Calculated properties

r2SCAN+D3(BJ) run on rhombohedral MgTiN2 [R-3m, #166], (10-10) slab, 3.5 Å thick film finished: ionization energy = 4.02 eV